As measured, SrTiO3 (Pm-3m) at ambient pressure has a band gap of 3.2 eV (bulk). When cubic perovskite SrTiO3 (at p = 4.5 GPa) is calculated with GW (G₀W₀@PBE), the theoretical bandgap is 3.37 eV. When an ultrathin sheet of As2Se3 is calculated with PBEsol, the average distance from each atom to its closest neighbor is 2.401 angstrom, the thickness between the outermost atoms is 2.937 angstrom, the lattice constant a is 4.145 angstrom, the b lattice parameter is 12.02 angstrom and the average of the 2 shortest interatomic distances from the Se site is 2.438 angstrom. We ran PBE on PtAu in P4/mmm (biaxial ε_∥ = +0.5%, (110) plane) (remark: without LO-TO splitting) and found that its highest optical phonon frequency at Γ is 162 cm-1. We ran MACE-MPA-0+D3(BJ) (machine-learned potential) on MoTeSe in R3m (biaxial ε_∥ = +1%, (0001) plane) and found that its E_strained − E_unstrained is 1.953 meV/atom and its direction-averaged in-plane stress σ_ip (positive for tension) is 1.410 GPa. When ordered Hg0.5Mg0.5Se in P3m1 is calculated with PET-OMat-S (machine-learned potential), the VRH shear modulus G is 15.00 GPa, the VRH Young's modulus is 40.34 GPa, the elastic constant C11 is 64.98 GPa, the elastic constant C12 is 36.94 GPa, the elastic constant C13 is 28.87 GPa and the elastic constant C33 is 70.76 GPa. We ran HSE06 on an ultrathin sheet of ScSbSeTe2 (ε_biax = +4% in plane) (remark: doubtful) and found that its E_vac − E_VBM is 5.93 eV. We ran PBE+D3 on CdHgI4 in P-4m2 (-1.5% biaxial strain in the (001) plane) (remark: without LO-TO splitting) and found that its highest optical phonon frequency at Γ is 169 cm-1. When Nb6PtAu in Pm-3 ((001) plane strained biaxially by -2.4%, remaining dimensions unchanged) is calculated with r2SCAN, the density of states N(E) averaged over approximately E_F ± 0.2 eV is 1.106 states/eV per atom, the E_strained − E_unstrained is 35.38 meV/atom and the direction-averaged in-plane stress σ_ip (positive for tension) is -13.80 GPa. We ran PET-OMat-S (machine-learned potential) on Os4AlGaO8 in F-43m and found that its elastic constant C11 is 174.2 GPa, its elastic constant C12 is 113.4 GPa and its elastic constant C44 is -36.67 GPa. We ran PBEsol on KLaZrO4 in P4/nmm and found that its E_form is -3.10 eV atom⁻¹. When LaPtSb in P-6m2 is calculated with PET-MAD-S 1.6 (machine-learned potential) (remark: without LO-TO splitting), the highest optical phonon frequency at Γ is 184 cm-1. When wurtzite AlSb in P6_3mc (biaxial ε_∥ = -0.5%, (11-20) plane) is calculated with PBEsol, the lowest zone-center optical phonon frequency (negative if imaginary) is 42.72 cm-1. When SnAl7 in P4/mmm is calculated with PET-OMat-S (machine-learned potential) (remark: without LO-TO splitting), the highest optical phonon frequency at Γ is 283 cm-1. We ran r2SCAN on Lu4AsPSe3 in P-6m2 and found that its average volume per atom is 25.9 Å³/atom. When Mn3NiN in Pm-3m is calculated with PBEsol, the theoretical bandgap is 0.00 eV. When RbTaO3 in Amm2 is calculated with r2SCAN (remark: doubtful: the cell is unstable against strain in DFT), the K_0 is 133 GPa. We ran PBE on HfTiN in Cmmm (-1.2% uniaxial strain parallel to [010]) and found that its average volume per atom is 13.9 Å³/atom. We ran GFN1-xTB (tight binding) on TaW3S8 in Pmm2 (remark: without LO-TO splitting) and found that its highest optical phonon frequency at Γ is 447 cm-1. We ran LDA on half-Heusler HfNiSi (biaxial ε_∥ = +3%, (001) plane) and found that its theoretical bandgap is 0.46 eV. When Ru2Co2Cu3Al7 in P4mm is calculated with PBE, the magnetic moment per atom is 0.02 μ_B/atom. Experiment gives unstrained LiCl (rock salt, Fm-3m) a band gap of 9.4 eV (mostly low-temperature values). We ran LDA on LiCl in Fm-3m (cell parameters taken from LiBr) and found that its theoretical bandgap is 5.17 eV. When ordered HgS0.5Se0.5 in P3m1 (biaxial ε_∥ = -0.75%, (0001) plane) is calculated with PBE0, the theoretical bandgap is 0.00 eV. When Au3Ag2 in P4/mmm is calculated with PBEsol+SOC, the density of states N(E) averaged over approximately E_F ± 0.2 eV is 0.275 states/eV per atom. We ran PBE on CoNiAl2 in Pmm2 (-0.5% uniaxial strain along [001]) and found that its lattice constant a is 2.691 angstrom, its b lattice parameter is 3.669 angstrom, its unit-cell parameter c is 5.022 angstrom, its mass per unit volume is 5.747 g/cm³, its average distance from each atom to its closest neighbor is 2.450 angstrom and its shortest Al nearest-neighbour distance is 2.436 angstrom.